{"compound": "monoclinic K4Rb2O3", "space_group": "C2/m", "method": "PBE-1/2", "difference between the minimum direct gap and the fundamental gap in PBE-1/2 [eV]": 0.12}
{"compound": "BeIn2At4", "space_group": "Fd-3m", "method": "PBE-1/2", "difference between the minimum direct gap and the fundamental gap in PBE-1/2 [eV]": 0.83}